Ag1 Cu1 Ge1 Hg1 Se4 (space group I-4, tetragonal); DFT (r2SCAN) (remark: without LO-TO splitting); highest Γ-point phonon frequency: 260 cm-1
Ca1 O6 S2 (space group R3, rhombohedral); SevenNet-0+D3(BJ) (machine-learned potential); elastic stiffness coefficient c44: 6.21 GPa; VRH Poisson's ratio: 0.260